First-principles data

Q: What does r2SCAN give for a neutral In-site vacancy (V(In)) (site 1 of 2) in ordered In0.6Ga0.4As (Cm) (30 atoms per supercell)?
A: The average displacement of first-nearest-neighbor atoms away from the defect site is -0.339 Å and the max. displacement of host atoms is 0.420 Å.

Q: What does rev-vdW-DF2 give for a Br atom occupying a Se lattice site (Br(Se)) in TiMoSeTe3 (P3m1) (sublattice concentration 1/4)?
A: The length of lattice vector a is 3.569 Å, the unit-cell parameter c is 13.66 Å, the average distance from the dopant site to its 3 nearest neighbors is 2.659 Å and the change in cell volume per atom is 0.593 %.